## Al₄GaInN₆ (P1, No. 1)
GGA-PBEsol results
ρ: 4.591 g/cm³
mean nearest-neighbour (NN) spacing: 1.914 Å
lattice parameter along the a axis: 5.528 Å
unit-cell parameter b: 5.530 Å
cell length c: 6.047 Å
mean bond length at the Ga site for 4-fold coordination: 1.970 Å

## InGa2Sb3 (I-4m2), (100) surface, 8.9 Å film
SCAN results
VBM depth below vacuum: 4.60 eV

## As₂MnY (P4/nmm, No. 129), (100) slab, 7.7-Å-thick slab
r²SCAN results
remark: doubtful: it includes the strain energy of another functional's geometry
E_surf: 1.25 J/m²

## Ir7Pt (P-1), Ga substituting for Pt, 1 in 4
GGA-PBE results
density of states within about 0.4 eV of the Fermi energy: 1.019 states/eV per atom

## hexagonal CdH₂O₂, two-dimensional (2D) nanosheet, 3 ML
PBE+D3(BJ) results
VBM depth below vacuum: 4.32 eV

## CaPt₄Sc (F4̄3m, No. 216), neutral Ca-on-Sc antisite (Ca_Sc), 24-atom supercell
GGA-PBEsol results
density of states within about 0.4 eV of the Fermi energy: 0.666 states/eV per atom

## ordered Mo₀.₅W₀.₅O₃ (P4mm, No. 99)
GGA-PBEsol results
atomic volume: 13.9 Å³/atom

## ordered Ta₀.₅Nb₀.₅N (Pmm2, No. 25), C substituting for N (C_N) (next to 4 Nb and 2 Ta), 12.5% C-doped
DFT-LDA results
lattice parameter along the a axis: 2.845 Å
unit-cell parameter b: 2.927 Å
cell length c: 5.074 Å
average distance from the dopant site to its 6 nearest neighbors: 2.205 Å
atomic volume change ΔΩ/Ω0: 0.562 %